adsorbate-free Si(001)-(2×1), reaction SiHCl3(g) → SiHCl2* + Cl* (dissociative adsorption; the two halves go to the two atoms of one dimer) at whichever two nearby dimer atoms give the lowest path (bare Si and bare Si), 2.36 nm² cell / transition-state theory on RPBE//r2SCAN+rVV10 (remark: r2SCAN+rVV10 missed its lab check on barriers; a barrierless path may exist) / log10 of the rate of crossing the barrier in s⁻¹ (from the gas at 1 Torr, per free site, 400 °C): -2.5 / log10 of the rate of crossing the barrier in s⁻¹ (from the gas at 1 Torr, per free site, 600 °C): -1.6 / log10 of the rate of crossing the barrier in s⁻¹ (from the gas at 1 Torr, per free site, 800 °C): -1.0 / log10 of the rate of crossing the barrier in s⁻¹ (from the gas at 1 Torr, per free site, 1000 °C): -0.6
4H-SiC(000-1) with all other sites capped by H, reaction SiCl3CH3(g) → SiCl2CH3* + Cl* (dissociative adsorption) at two neighbouring top atoms (bare C and bare C), 0.98 nm² cell / transition-state theory on rev-vdW-DF2//r2SCAN+rVV10 (remark: r2SCAN+rVV10 missed its lab check on barriers; a spin crossing wasn't calculated) / log10 of the rate of crossing the barrier in s⁻¹ (from the gas at 1 Torr, per free site, 1100 °C): -0.3 / log10 of the rate of crossing the barrier in s⁻¹ (from the gas at 1 Torr, per free site, 1350 °C): 0.0 / log10 of the rate of crossing the barrier in s⁻¹ (from the gas at 1 Torr, per free site, 1600 °C): 0.3 / log10 of the rate constant of crossing the barrier in s⁻¹ (from the adsorbed state, 1100 °C): 9.1 / log10 of the rate constant of crossing the barrier in s⁻¹ (from the adsorbed state, 1350 °C): 9.5
α-cristobalite SiO2(101) with 4.9 single Si-OH groups per nm², reaction O-Hf(NEtMe)2(OH)* + H2O → O-Hf(NEtMe)(OH)2* + HNEtMe (co-reactant's ligand exchange; following O-H* + Hf(NEtMe)4 → O-Hf(NEtMe)3* + HNEtMe and then O-Hf(NEtMe)3* + H2O → O-Hf(NEtMe)2(OH)* + HNEtMe; the grafted Hf is bonded to one O and one OH of the surface), 1.63 nm² cell / transition-state theory on RPBE//r2SCAN+rVV10 (remark: r2SCAN+rVV10 missed its lab check on barriers; a lower path may exist) / log10 of the rate of crossing the barrier in s⁻¹ (from the gas at 1 Torr, per free site, 100 °C): -2.6 / log10 of the rate of crossing the barrier in s⁻¹ (from the gas at 1 Torr, per free site, 200 °C): -1.8 / log10 of the rate of crossing the barrier in s⁻¹ (from the gas at 1 Torr, per free site, 300 °C): -1.2 / log10 of the rate of crossing the barrier in s⁻¹ (from the gas at 1 Torr, per free site, 400 °C): -0.8 / log10 of the rate constant of crossing the barrier in s⁻¹ (from the adsorbed state, 100 °C): 3.3 / log10 of the rate constant of crossing the barrier in s⁻¹ (from the adsorbed state, 200 °C): 5.2
Cl-terminated Ge(111), reaction AsH3(g) + Cl* → AsH2* + HCl(g) (exchange with a surface group; the two bonds swap partners) at a surface Ge atom, 1.25 nm² cell / transition-state theory on HSE06-D3(BJ)//r2SCAN+rVV10 with a ωB97M-V cluster correction (remark: not checked against measurements) / log10 of the rate of crossing the barrier in s⁻¹ (from the gas at 1 Torr, per free site, 300 °C): -12.1 / log10 of the rate of crossing the barrier in s⁻¹ (from the gas at 1 Torr, per free site, 400 °C): -10.0 / log10 of the rate of crossing the barrier in s⁻¹ (from the gas at 1 Torr, per free site, 500 °C): -8.4
amorphous Si3N4 with 4.3 × 10¹⁴ F/cm² and 4.3 × 10¹⁴ NH/cm², etch step (*N)2SiF2 + CHF3(g) → (*N)SiF3 + *N(CHF2) (CHF3 breaking the Si-N back bond; once the site has reacted with 1 HF), at the Si that starts bonded to F at 1.58, F at 1.58, N at 1.72 and N at 1.74 Å, whose 1.72 Å bond breaks, 1.16 nm² cell / transition-state theory on rev-vdW-DF2//r2SCAN+rVV10 (remark: r2SCAN+rVV10 missed its lab check on barriers; its edge-sharing tetrahedra may be unusually reactive; one patch of a glass that a learned potential made; one site of one small amorphous model; the surface is metastable, as it has a lower form) / log10 of the rate of crossing the barrier in s⁻¹ (from the gas at 1 Torr, per free site, 25 °C): -40.4 / log10 of the rate of crossing the barrier in s⁻¹ (from the gas at 1 Torr, per free site, 250 °C): -22.2 / log10 of the rate of crossing the barrier in s⁻¹ (from the gas at 1 Torr, per free site, 600 °C): -12.3 / log10 of the rate constant of crossing the barrier in s⁻¹ (from the adsorbed state, 25 °C): -35.9 / log10 of the rate constant of crossing the barrier in s⁻¹ (from the adsorbed state, 250 °C): -15.5 / log10 of the rate constant of crossing the barrier in s⁻¹ (from the adsorbed state, 600 °C): -4.6
clean (110) surface of In0.5Ga0.5As, reaction PH3(g) → PH2* + H* (dissociative adsorption; PH2 goes to the Ga atom and H to the As atom) at two bonded surface atoms (bare Ga and bare As), 1.46 nm² cell / transition-state theory on RPBE//r2SCAN+rVV10 (remark: r2SCAN+rVV10 missed its lab check on barriers; one random arrangement of the alloy) / log10 of the rate of crossing the barrier in s⁻¹ (from the gas at 1 Torr, per free site, 400 °C): -6.0 / log10 of the rate of crossing the barrier in s⁻¹ (from the gas at 1 Torr, per free site, 550 °C): -4.4 / log10 of the rate of crossing the barrier in s⁻¹ (from the gas at 1 Torr, per free site, 700 °C): -3.3
hydrogen-covered Si0.5Ge0.5 (001) surface with 2×1 periodicity, apart from the reaction site, reaction Ge2H6(g) → GeH3* + GeH3* (dissociative adsorption) at the two atoms of one dimer (bare Si and bare Si), 2.46 nm² cell / transition-state theory on r2SCAN+rVV10 (remark: this method missed its lab check on barriers; a lower path may exist; one random arrangement of the alloy) / log10 of the rate of crossing the barrier in s⁻¹ (from the gas at 1 Torr, per free site, 400 °C): 0.0 / log10 of the rate of crossing the barrier in s⁻¹ (from the gas at 1 Torr, per free site, 600 °C): 0.4 / log10 of the rate of crossing the barrier in s⁻¹ (from the gas at 1 Torr, per free site, 800 °C): 0.6 / log10 of the rate of crossing the barrier in s⁻¹ (from the gas at 1 Torr, per free site, 1000 °C): 0.9 / log10 of the rate constant of crossing the barrier in s⁻¹ (from the adsorbed state, 400 °C): 7.6 / log10 of the rate constant of crossing the barrier in s⁻¹ (from the adsorbed state, 600 °C): 8.6
bare α-MoO3(010), ligand transfer O* + SO2Cl2 → O-SO2Cl* + Cl*, which hands Cl to a top Mo atom (originally bonded to 6 O), 1.29 nm² cell / transition-state theory on r2SCAN+rVV10 (remark: not checked against measurements; a lower path may exist; the slab may be too thin) / log10 of the rate of crossing the barrier in s⁻¹ (from the gas at 1 Torr, per free site, 150 °C): -24.3 / log10 of the rate of crossing the barrier in s⁻¹ (from the gas at 1 Torr, per free site, 250 °C): -19.5 / log10 of the rate of crossing the barrier in s⁻¹ (from the gas at 1 Torr, per free site, 350 °C): -16.3 / log10 of the rate constant of crossing the barrier in s⁻¹ (from the adsorbed state, 150 °C): -16.6 / log10 of the rate constant of crossing the barrier in s⁻¹ (from the adsorbed state, 250 °C): -11.2 / log10 of the rate constant of crossing the barrier in s⁻¹ (from the adsorbed state, 350 °C): -7.4
fluorinated α-Al2O3(0001), with 15.3 bridging F per nm², etch step *AlF3 + HCl(g) → *AlF3-Cl + H (on 1 O) (HCl splitting its H-Cl bond), 1.37 nm² cell / transition-state theory on RPBE//r2SCAN+rVV10 (remark: not checked against measurements; a lower path may exist; a surface atom is also pulled from its site) / log10 of the rate of crossing the barrier in s⁻¹ (from the gas at 1 Torr, per free site, 25 °C): -83.0 / log10 of the rate of crossing the barrier in s⁻¹ (from the gas at 1 Torr, per free site, 250 °C): -46.1 / log10 of the rate of crossing the barrier in s⁻¹ (from the gas at 1 Torr, per free site, 600 °C): -26.5
AlN(10-10), with one NH2 on each top Al and one H on each top N, reaction N-AlCl2* + N2H4 → N-AlCl(NHNH2)* + HCl (co-reactant's ligand exchange; following N-H* + AlCl3 → N-AlCl2* + HCl; the grafted Al is bonded to one N and two NH2 of the surface), 0.93 nm² cell / transition-state theory on HSE06-D3(BJ)//r2SCAN+rVV10 (remark: r2SCAN+rVV10 missed its lab check on barriers; a higher saddle may lie on the way; the products lie above the transition state) / log10 of the rate of crossing the barrier in s⁻¹ (from the gas at 1 Torr, per free site, 100 °C): -4.3 / log10 of the rate of crossing the barrier in s⁻¹ (from the gas at 1 Torr, per free site, 200 °C): -3.3 / log10 of the rate of crossing the barrier in s⁻¹ (from the gas at 1 Torr, per free site, 300 °C): -2.6 / log10 of the rate of crossing the barrier in s⁻¹ (from the gas at 1 Torr, per free site, 400 °C): -2.1 / log10 of the rate constant of crossing the barrier in s⁻¹ (from the adsorbed state, 100 °C): -1.4 / log10 of the rate constant of crossing the barrier in s⁻¹ (from the adsorbed state, 200 °C): 1.3
clean Si(001)-2x1, one P in the nearest non-bonded like site of the top layer, reaction SiH3CH3(g) → SiH2CH3* + H* (dissociative adsorption) at the two atoms of one dimer (bare Si and bare Si), 2.36 nm² cell / transition-state theory on HSE06-D3(BJ)//r2SCAN+rVV10 (remark: r2SCAN+rVV10 missed its lab check on barriers) / log10 of the rate of crossing the barrier in s⁻¹ (from the gas at 1 Torr, per free site, 400 °C): 4.1 / log10 of the rate of crossing the barrier in s⁻¹ (from the gas at 1 Torr, per free site, 600 °C): 3.6 / log10 of the rate of crossing the barrier in s⁻¹ (from the gas at 1 Torr, per free site, 800 °C): 3.3 / log10 of the rate of crossing the barrier in s⁻¹ (from the gas at 1 Torr, per free site, 1000 °C): 3.2 / log10 of the rate constant of crossing the barrier in s⁻¹ (from the adsorbed state, 400 °C): 9.5 / log10 of the rate constant of crossing the barrier in s⁻¹ (from the adsorbed state, 600 °C): 10.1
clean Si(001)-2x1, one As in the nearest non-bonded like site of the top layer, reaction SiH4(g) → SiH3* + H* (dissociative adsorption) at the two atoms of one dimer (bare Si and bare Si), 2.36 nm² cell / transition-state theory on RPBE//r2SCAN+rVV10 (remark: r2SCAN+rVV10 missed its lab check on barriers) / log10 of the rate of crossing the barrier in s⁻¹ (from the gas at 1 Torr, per free site, 400 °C): 0.0 / log10 of the rate of crossing the barrier in s⁻¹ (from the gas at 1 Torr, per free site, 600 °C): 0.7 / log10 of the rate of crossing the barrier in s⁻¹ (from the gas at 1 Torr, per free site, 800 °C): 1.2 / log10 of the rate of crossing the barrier in s⁻¹ (from the gas at 1 Torr, per free site, 1000 °C): 1.5